Simulation summary

Compound	Space group	Case	Method	Remark	Calculated minimum vertical band gap [eV]
sodium chromate (Na2CrO4)	I-42m	(100) face, thickness t = 11.0 Å	optPBE-vdW	-	2.792
titanium disulfide (TiS2)	C2/m	2D slab, 3-layer-thick film	r2SCAN-L	-	0.554
BaGaSnH	P3m1	(11-20) surface, 11.3 Å film	WC	-	0.627
Al2BP2As	I-4m2	(100) face, thickness t = 3.6 Å	HSEsol	-	2.434
potassium trisulfide (K2S3)	Cmc2_1	(100) face, thickness t = 10.8 Å	DFT-PBEsol	-	1.377
Zn2SnGeAs4	I-4	(100) face, thickness t = 5.7 Å	HSEsol	-	0.465
Hg2ZnSTe2	P3m1	(11-20) surface, 6.5 Å film	HSEsol	-	1.699
HgIn2PbCl4	C2/m	(010) face, thickness t = 4.3 Å	DFT-HSE06	-	3.625
YHBrI	P6_3mc	2D slab, 2-layer-thick film	r2SCAN+D3(BJ)	-	3.696
BeHg2Te3	Cmc2_1	-	DFT-PBEsol	-	0.442
Hf2CN4	P-3m1	(11-20) face, thickness t = 7.0 Å	DFT-HSE06	-	3.163
CdZnS2	Pmn21	(100) surface, 5.9 Å film	vdW-DF-C09	-	2.417
cobalt phosphosulfide (CoPS)	Pmn2_1	-	DFT-r2SCAN	-	1.099
InAlSe2	P-1	(100) face, thickness t = 9.9 Å	DFT-HSE06	-	2.072
Mg2Sn2GeO8	C2/m	(100) face, thickness t = 15.0 Å	DFT-r2SCAN	-	3.249
CsRb4Br5	I4/mmm	(110) surface, 10.4 Å film	DFT-HSE06	-	5.254
CsKPdH2	I4mm	(110) face, thickness t = 6.0 Å	HLE17	-	2.062
In2GaP2Sb	I-4m2	(100) face, thickness t = 10.5 Å	DFT-HSE06	-	1.106
K2HOBr	P2_1/m	(100) face, thickness t = 6.3 Å	PBE0@PBE	-	5.544
K2SbBr5	C2	-	DFT (LDA)	-	1.516
Ag3PSe4	Pmn21	(100) surface, 3.9 Å film	HSE12	-	2.492
MgPb4S2Se3	R3m	(11-20) surface, 6.2 Å film	DFT-PBEsol	doubtful: the cells may differ in a second way, such as a distortion that only some of them made, so their differences needn't come from the stated change	0.526
SrAuP	P6_3/mmc	(11-20) face, thickness t = 8.6 Å	sX-LDA	-	0.681
BaSrCdAs2	Cmc2_1	(100) face, thickness t = 6.7 Å	DFT-PBEsol	-	0.387